Calculated properties

hexagonal La2O3, N_O-Al_La complex, lowest-energy structure taken separately for each charge by DFT-r2SCAN (remark: not checked against measurements) => relaxation volume ΔV_rel of the +2 charge state, Fermi energy at the valence band edge -0.3 Å^3, ΔV_rel (q = +2, EF = EC) 0.3 Å^3